- TiNiCu2 in F-43m: HSE06 hybrid DFT computed energy band gap 0.00 eV
- LiNbIrTl in F-43m, cubic, fixed LiNbIrAl cell: MVS computed energy band gap 0.82 eV
- MgZn6S6Se in R3m, +2% biaxial strain in the (0001) plane: PET-OMat-S+D3(BJ) (machine-learned potential) energy relative to the unstrained structure 7.089 meV per atom, ⟨σ∥⟩ (tension positive) 2.703 GPa
- ZrHfSe2Te2 in P2/m, monoclinic, uniaxial strain ∥ [100]: +1.5%: r2SCAN+rVV10 computed energy band gap 0.00 eV
- AuGaSTe in R3m, rhombohedral: r2SCAN+rVV10 density of states within about 0.2 eV of the Fermi energy 0.198 states/eV per atom, ⟨vF⟩ 3.544 10⁵ m/s
- VBAsO in P4/nmm: DFT (PBEsol) volume per atom 13.2 Å³ per atom
- La4Ir3Ga in Pmm2, orthorhombic, at 3 GPa: PET-OMAD-S (machine-learned potential) (remark: doubtful: it relaxed to a cell whose proportions differ from the given one's by over 8%) volume per atom 23.4 Å³ per atom
- V11Fe in Immm, orthorhombic: PET-OMat-S (machine-learned potential) volume per atom 13.1 Å³ per atom